We ran r2SCAN on La₅SeSn₃ in P6₃/mcm and found that its volume is 32.2 Å³ per atom.

When EuI₃In in Cmcm is calculated with r2SCAN+rVV10, the volume is 40.9 Å³ per atom.

When Al₂AuPd₆ in Fmmm is calculated with r2SCAN, the volume is 14.9 Å³ per atom.

We ran r2SCAN on Al₂CuRu in P4/mmm and found that its volume is 13.1 Å³ per atom.

We ran r2SCAN+rVV10 on C22H42N4NiO6 in P-1 and found that its volume is 7.6 Å³ per atom.

When BiCa₂Rh₂ in C2/c is calculated with r2SCAN, the volume is 22.7 Å³ per atom.

We ran r2SCAN on Al₉CaFe in P6₃/mmc and found that its volume is 17.5 Å³ per atom.

We ran r2SCAN on Li8P2S in Immm and found that its volume is 13.9 Å³ per atom.

When CoSnTcTi in F4̄3m is calculated with r2SCAN, the volume is 14.7 Å³ per atom.

When Ni₆TiW in P6̄m2 is calculated with r2SCAN, the volume is 11.5 Å³ per atom.

We ran r2SCAN on CaCuNiSi₂ in I4̄m2 and found that its volume is 15.6 Å³ per atom.

When Ga₂MnZr₆ in P6̄2m is calculated with r2SCAN, the volume is 20.2 Å³ per atom.

We ran r2SCAN on Ba₁₁O₂₃W₄ in P1 and found that its volume is 17.2 Å³ per atom.

We ran r2SCAN on PdSnSr in Pnma and found that its volume is 24.8 Å³ per atom.

When GeIrNi in Pnma is calculated with r2SCAN, the volume is 13.0 Å³ per atom.

We ran r2SCAN on Ca₈InZn₂ in Imm2 and found that its volume is 32.4 Å³ per atom.